First-principles data

BLYP predicts that HfSeH2 (R3m, No. 160) ((0001) biaxial strain, ε∥ = -2.25%, ε⊥ = 0) (remark: without LO-TO splitting) has a highest Γ-point phonon frequency of 1426 cm⁻¹. r2SCAN predicts that Si6GeCSn4 (C2, No. 5) (under biaxial strain of -1.2% in the (001) plane) (remark: without LO-TO splitting) has a highest Γ-point phonon frequency of 580 cm⁻¹.